{"formula": "tetragonal Cd2Cl2Cs3F5", "sg": "I4/mmm", "xc": "r²SCAN", "enthalpy of formation [eV atom⁻¹]": -2.51}
{"formula": "cubic Mg2Pd6Pr3", "sg": "Im-3m", "xc": "r²SCAN", "enthalpy of formation [eV atom⁻¹]": -0.75}
{"formula": "trigonal LiNaS2Zn", "sg": "P3m1", "measured": "LiNaS2Zn (P-3m1): density 2.885 g/cm³ (calculated from X-ray cell)", "xc": "r²SCAN", "mass per unit volume [g cm⁻³]": 2.91, "ΔE vs. competing phases [meV/atom]": -14, "energy of cohesion [eV atom⁻¹]": 3.26}
{"formula": "(0001) rhombohedral Ba2InRh3 surface", "sg": "R-3m", "xc": "r²SCAN", "surface energy per unit area [J/m^2]": 0.93}
{"formula": "monoclinic FN3Ta2", "sg": "C2/m", "xc": "r²SCAN", "atomic volume [A^3/atom]": 13.7}
{"formula": "trigonal CaCuI6Y", "sg": "P312", "xc": "r2SCAN+rVV10", "mass per unit volume [g cm⁻³]": 4.79, "ΔE vs. competing phases [meV/atom]": 67, "energy of cohesion [eV atom⁻¹]": 3.47}
{"formula": "RbPrSe2", "sg": "R-3m", "xc": "r2SCAN+rVV10", "enthalpy of formation [eV atom⁻¹]": -2.02}
{"formula": "RaNiSi", "sg": "C2/m", "xc": "r²SCAN", "mass per unit volume [g cm⁻³]": 6.59, "ΔE vs. competing phases [meV/atom]": 11, "energy of cohesion [eV atom⁻¹]": 4.02, "DOS at E_F [per eV per atom]": 0.57}
{"formula": "K2PtCl6-type Cl6Rb2Te", "xc": "r2SCAN+rVV10", "magnetization M [μB per atom]": 0.00}
{"formula": "monoclinic Cu7S8Zn4", "sg": "Cm", "xc": "r²SCAN", "enthalpy of formation [eV atom⁻¹]": -0.53}
{"formula": "monoclinic Ca3O4Sr", "sg": "C2/m", "xc": "r²SCAN", "mass per unit volume [g cm⁻³]": 3.86, "ΔE vs. competing phases [meV/atom]": 24, "energy of cohesion [eV atom⁻¹]": 5.56}
{"formula": "K3Au3As2", "sg": "R-3m", "case": "(0001) surface", "xc": "HSE06, with the vacuum from r2SCAN+rVV10", "ionization potential from the HSE06 hybrid functional [eV]": 2.77, "electron affinity χ calculated with HSE06 [eV]": 1.38}
{"formula": "triclinic ClS3W", "sg": "P-1", "xc": "r2SCAN+D4", "enthalpy of formation [eV atom⁻¹]": -0.56}
{"formula": "monoclinic CsHMoO4", "sg": "P21/c", "xc": "HSE", "computed minimum vertical gap between the valence and conduction bands [eV]": 5.92, "mass per unit volume [g cm⁻³]": 3.57}
{"formula": "cubic Ca3NTl", "sg": "Pm-3m", "case": "neutral nitrogen vacancy (VN), N-rich", "xc": "r2SCAN+rVV10", "defect formation enthalpy ΔH_f [eV]": 1.83}
{"formula": "Pt6Tl4B", "sg": "R-3m", "case": "(0001) surface", "xc": "RPBE", "RPBE-calculated carbon adsorption energy ΔE_C* [eV]": 3.65, "CH3 adsorption energy (RPBE) [eV]": 1.52, "RPBE adsorption energy difference ΔE_C − ΔE_CH3 [eV]": 2.13}